| crystal | system | method | remark | lower limit of log10 of the uptake rate on TiN(100) over that on Si3N4 (150 °C) | lower limit of log10 of the uptake rate on TiN(100) over that on Si3N4 (250 °C) | lower limit of log10 of the uptake rate on TiN(100) over that on Si3N4 (350 °C) | upper limit of log10 of the uptake rate on TiN(100) over that on Si3N4 (150 °C) | upper limit of log10 of the uptake rate on TiN(100) over that on Si3N4 (250 °C) | upper limit of log10 of the uptake rate on TiN(100) over that on Si3N4 (350 °C) |
|---|---|---|---|---|---|---|---|---|---|
| bare TiN(100) compared with a-Si3N4 terminated by 4.3 NH2 and 4.3 NH groups per nm² | initial uptake of tricarbonyl(2,3-dimethylbutadiene)ruthenium after the inhibitor acetylacetone (enol) (100 Pa; a layer with a one-molecule gap in each cell wherever it stays), precursor partial pressure 10 Pa | transition-state theory on optB88-vdW//r²SCAN+rVV10 (no better than guessing on published processes) | r2SCAN+rVV10 missed its lab check on sticking probabilities; first steps on ideal surfaces, not a film's selectivity; one patch of a glass that a learned potential made; the limits are for a further step that takes 1 s or no time; the slab has a lower form; this approach missed its lab check on selectivity; uptake on TiN(100) may be too low | -0.4 | -3.3 | -5.4 | 1.1 | 0.4 | 0.0 |